BaGa(BO3)F2 [#176], arsenic dopant on a fluorine site (AsF) | the study of a defect (r2SCAN, along one configuration coordinate) | defect luminescence FWHM at room temperature: 0.63 eV | Huang-Rhys factor of the defect: 17.2
BeZnSi2As4 [#82], cobalt dopant on a silicon site (CoSi) | the study of a defect (r2SCAN, along one configuration coordinate) | defect luminescence FWHM at room temperature: 0.24 eV | Huang-Rhys factor of the defect: 5.5
moganite (silicon(IV) oxide), germanium dopant on an oxygen site (GeO) | the study of a defect (r2SCAN, along one configuration coordinate) | defect luminescence FWHM at room temperature: 0.80 eV | Huang-Rhys factor of the defect: 23.6
ordered Sb2Se2.25S0.75 [#2], platinum dopant on an antimony site (PtSb) | the study of a defect (r2SCAN+rVV10, along one configuration coordinate) | defect luminescence FWHM at room temperature: 0.32 eV | Huang-Rhys factor of the defect: 27.9
InAlP2 [P-4m2], Ge on P's site | the study of a defect (r2SCAN, along one configuration coordinate) | defect luminescence FWHM at room temperature: 0.28 eV | Huang-Rhys factor of the defect: 8.5
Ca2LaAgF8 [#139], selenium dopant on a fluorine site (SeF) | the study of a defect (r2SCAN, along one configuration coordinate) | defect luminescence FWHM at room temperature: 0.63 eV | Huang-Rhys factor of the defect: 28.7
GaGeO3 [#162], zinc dopant on a gallium site (ZnGa) | the study of a defect (r2SCAN, along one configuration coordinate) | defect luminescence FWHM at room temperature: 0.52 eV | Huang-Rhys factor of the defect: 7.6
Li3PaS4 [P2/c], W on Pa's site | the study of a defect (r2SCAN, along one configuration coordinate) | defect luminescence FWHM at room temperature: 0.41 eV | Huang-Rhys factor of the defect: 16.9
tetragonal cadmium diphosphide, zinc dopant on a phosphorus site (ZnP) | the study of a defect (r2SCAN, along one configuration coordinate) | defect luminescence FWHM at room temperature: 0.39 eV | Huang-Rhys factor of the defect: 35.5
Al2CS [#122], nitrogen dopant on a sulfur site (NS) | the study of a defect (r2SCAN, along one configuration coordinate) | defect luminescence FWHM at room temperature: 0.36 eV | Huang-Rhys factor of the defect: 5.7
α-trisilicon tetranitride [#159], beryllium dopant on a silicon site (BeSi) | the study of a defect (r2SCAN, along one configuration coordinate) | defect luminescence FWHM at room temperature: 0.61 eV | Huang-Rhys factor of the defect: 6.6
C2S2F4 [#61], arsenic dopant on a sulfur site (AsS) | the study of a defect (r2SCAN+rVV10, along one configuration coordinate) (remark: relaxed again to a volume 10% smaller than its try's) | defect luminescence FWHM at room temperature: 0.49 eV | Huang-Rhys factor of the defect: 8.9
PbZrO3 [Pbam], Sr on Zr's site | the study of a defect (r2SCAN, along one configuration coordinate) | defect luminescence FWHM at room temperature: 0.75 eV | Huang-Rhys factor of the defect: 28.5
orthorhombic YF3 [Pnma], Na on Y's site | the study of a defect (r2SCAN, along one configuration coordinate) | defect luminescence FWHM at room temperature: 1.02 eV | Huang-Rhys factor of the defect: 49.1
SnV4O12 [#5], cobalt dopant on a tin site (Co(Sn)) | the study of a defect (r2SCAN, along one configuration coordinate) | defect luminescence FWHM at room temperature: 0.54 eV | Huang-Rhys factor of the defect: 7.4
MgV2O6 (magnesium metavanadate) [#12], molybdenum dopant on a vanadium site (Mo(V)) | the study of a defect (r2SCAN, along one configuration coordinate) | defect luminescence FWHM at room temperature: 0.48 eV | Huang-Rhys factor of the defect: 5.3
InS (indium(II) sulfide) [#58], zinc dopant on an indium site (ZnIn) | the study of a defect (r2SCAN, along one configuration coordinate) | defect luminescence FWHM at room temperature: 0.48 eV | Huang-Rhys factor of the defect: 39.8
Zn4V2O9 [#4], tin dopant on a vanadium site (Sn(V)) | the study of a defect (r2SCAN, along one configuration coordinate) | defect luminescence FWHM at room temperature: 0.51 eV | Huang-Rhys factor of the defect: 10.4
Pb3ZrTi2O9 [Pmm2], Ga on Zr's site | the study of a defect (r2SCAN, along one configuration coordinate) | defect luminescence FWHM at room temperature: 0.59 eV | Huang-Rhys factor of the defect: 29.3
CsTlF4 [Pbcm], Co on Tl's site | the study of a defect (r2SCAN, along one configuration coordinate) | defect luminescence FWHM at room temperature: 0.59 eV | Huang-Rhys factor of the defect: 17.5
MgS [F-43m], Cu on Mg's site | the study of a defect (r2SCAN, along one configuration coordinate) | defect luminescence FWHM at room temperature: 0.36 eV | Huang-Rhys factor of the defect: 8.9
layered perovskite calcium pyroniobate [#4], phosphorus dopant on an oxygen site (PO) | the study of a defect (r2SCAN, along one configuration coordinate) | defect luminescence FWHM at room temperature: 0.62 eV | Huang-Rhys factor of the defect: 14.3
alpha-aluminum(III) oxide [#167], copper dopant on an aluminum site (CuAl) | the study of a defect (r2SCAN, along one configuration coordinate) | defect luminescence FWHM at room temperature: 0.73 eV | Huang-Rhys factor of the defect: 12.9
AgGaTeS [#9], chromium dopant on a gallium site (CrGa) | the study of a defect (r2SCAN+rVV10, along one configuration coordinate) | defect luminescence FWHM at room temperature: 0.23 eV | Huang-Rhys factor of the defect: 7.7